## amorphous Ga-Zn oxide (Ga:Zn = 5:1), O atom (bonded to 3 Ga at 1.85 to 1.89 Å) (the 2nd highest in coupling of 3 such), defect-free, quenched sample 6
r2SCAN with semicore states results
remark: such values missed their lab check; a learned potential made the glass
oxygen-17 quadrupolar coupling C_Q: 5.36 MHz